Computed values

- SiO2/Al0.25Ga0.75N system (polar Al0.25Ga0.75N orientations), N atom (bonded to 1 Al at 1.81 Å and 3 Ga at 1.92 to 2.02 Å; 2.0 Å from the defect's centre; 1.5 Å into the Al0.25Ga0.75N from the interface at the metal face (0001) of Al0.25Ga0.75N) at a Ga dangling bond (backed by three N) (charge 0; spin moment 1 μB; 0.5 Å into the Al0.25Ga0.75N from the interface at the metal face (0001) of Al0.25Ga0.75N) in a stack: PBEsol ΔSCF on HSE06 geometries (remark: atoms' shifts narrowly missed their lab check; one small model of the interface) initial-state part of the N 1s shift (relative to the mean line inside the Al0.25Ga0.75N without the defect) -0.34 eV, final-state (screening) part of the N 1s shift (relative to the mean line inside the Al0.25Ga0.75N without the defect) 0.03 eV
- cubic AlAs (F-43m, no. 216), under a constant hydrostatic pressure of 8 GPa, in tension along [100], other stresses relaxed, stress and strain counted from the hydrostatic state: r2SCAN meta-GGA transverse strain (along [010], at 15% tensile strain) -4.6 %, transverse strain (along [010], at 17.5% tensile strain) -5.1 %, transverse strain (along [010], at 20% tensile strain) -5.6 %
- non-crystalline HfOF2, reaction Hf* + 4 F* + 3 H2(g) → Hf vacancy + HfH3F(g) + 3 HF(g) at a top Hf atom (originally bonded to 6 F), 1.39 nm² cell: rev-vdW-DF2//r2SCAN+rVV10 (remark: r2SCAN+rVV10 missed its lab check on which materials etch; one site of one small amorphous model) overall reaction energy per atom removed 9.08 eV
- GaP (F-43m) with a substitutional germanium concentration of 1.5×10²¹ cm⁻³ (6.25% of the phosphorus sublattice), periodic array of neutral dopants, at the undoped r2SCAN lattice, no spin-orbit coupling: LAK on r2SCAN geometries (remark: not checked against measurements) Fermi level below the valence band edge (undoped host with as many holes in jellium) 0.321 eV